Calculated properties

[r²SCAN shifted to the HSE06 gap] As2O6Rh in C2/m, monoclinic: optical birefringence (λ → ∞) = 0.078, Δn(589 nm) = 0.114